Calculated properties

* amorphous HfO2 with 6.7 OH per nm², tetrakis(dimethylamido)hafnium adsorbed on a full inhibitor layer of HCOOH (bound by HCOOH + OH* → CHO2* + H2O; 6.7 per nm²), less one molecule per cell,, 1.19 nm² cell: r2SCAN+rVV10 (remark: one patch of a glass that a learned potential made) shortest distance from the molecule's Hf to an inhibitor's O 2.36 Å, height of the precursor's Hf above the undisturbed layer's top heavy atom 2.1 Å, net Bader charge of the adsorbed molecule 0.03 e
* bare TiN(100) slab, trimethylindium adsorbed on a full inhibitor layer of butanethiol (bound by BuSH → C4H9S* + ½ H2; 5.6 per nm²), A = 1.78 nm², P = 10 Pa: transition-state theory on optB88-vdW//r2SCAN+rVV10 (remark: not checked against measurements; its electronic state is in doubt; the reference layer relaxed to a lower form; with estimated vibrations) log10 of the equilibrium fractional coverage by the intact molecule, ignoring reactions (250 °C) -8.4
* SiOCH, modeled as methylated amorphous SiO2 with 2.8 Si-CH3 and 1.4 OH per nm², reaction O-H* + Cu(dmap)2 → O-Cu(dmap)* + Hdmap (Cu(dmap)2 = bis(1-dimethylamino-2-propoxo)copper) at a full inhibitor layer of (dimethylamino)trimethylsilane (bound by SiMe3(NMe2) + H* → SiC3H9* + C2H7N; 0.7 per nm²), A = 1.45 nm², P = 10 Pa: transition-state theory on r2SCAN+rVV10 (remark: not checked against measurements; one patch of a glass that a learned potential made; the slab may have a lower form; with estimated vibrations) log10 of the rate constant of desorption of the gaseous product in s⁻¹ (250 °C) 8.4, log10 of the reaction probability per collision (250 °C) -7.0
* amorphous Al2O3 with 7.2 OH per nm², reaction O-H* + MoO2(acac)2 → O-MoO2(acac)* + Hacac (MoO2(acac)2 = bis(acetylacetonato)dioxomolybdenum) at a full inhibitor layer of acetic acid (bound by AcOH + OH* → C2H3O2* + H2O; 5.4 per nm²), 1.11 nm² cell, gas at 10 Pa: transition-state theory on r2SCAN+rVV10 (remark: not checked against measurements; one patch of a glass that a learned potential made; the inhibitors move aside, over an unknown barrier; the reference layer relaxed to a lower form; the slab has a lower form; with estimated vibrations) log10 of the reverse rate constant in s⁻¹ (250 °C) 2.8, log10 of the reaction probability per collision (250 °C) -26.0
* Cu (111), bare, reaction HfCp(NMe2)3 → Hf(C5H5)(NMe2)2* + NMe2* (HfCp(NMe2)3 = (cyclopentadienyl)tris(dimethylamido)hafnium) at a full inhibitor layer of isopropanol (bound by iPrOH → C3H7O* + ½ H2; 3.4 per nm²), less one molecule per cell,, A = 1.48 nm², P = 10 Pa: transition-state theory on r2SCAN+rVV10 (remark: not checked against measurements; a lower path may exist; the inhibitors move aside, over an unknown barrier; with estimated vibrations) log10 of the prefactor of the reaction from the adsorbed state in s⁻¹ (250 °C) 9.8, log10 of the rate constant of the reaction from the adsorbed state in s⁻¹ (250 °C) -13.6
* amorphous MoO3 with 4.1 OH per nm² (a model of molybdenum's native oxide), carrying the product of Mo(MeCp)(CO)2(NO) → Mo(MeCp)(CO)(NO)* + CO, H2 adsorbed, surface cell area 1.46 nm²: optB88-vdW//r2SCAN+rVV10 (remark: not checked against measurements; one patch of a glass that a learned potential made; the precursor's own reaction is doubtful) molecular adsorption energy (negative if bound) -0.11 eV
* W (110), bare, reaction HfCp(NMe2)3 → Hf(C5H5)(NMe2)2* + NMe2* (HfCp(NMe2)3 = (cyclopentadienyl)tris(dimethylamido)hafnium) at a full inhibitor layer of ethanethiol (bound by EtSH → C2H5S* + ½ H2; 6.1 per nm²), A = 1.48 nm², P = 10 Pa: transition-state theory on r2SCAN+rVV10 (remark: not checked against measurements; from a constrained structure, not a true saddle; with estimated vibrations) log10 of the rate constant of the reaction from the adsorbed state in s⁻¹ (250 °C) -44.2
* (3 OH + 1 H2O) per 4 top Ga atoms on GaN(0001), reaction O-H* + MoF6 → O-MoF5* + HF, A = 1.05 nm², P = 10 Pa: transition-state theory on HSE06-D3(BJ)//r2SCAN+rVV10 (remark: r2SCAN+rVV10 missed its lab check on sticking probabilities; a higher saddle may lie on the way; the polar slab has an unscreened field; the slab has a lower form) log10 of the reverse rate constant in s⁻¹ (250 °C) 9.7, log10 of the reaction probability per collision (250 °C) 0.0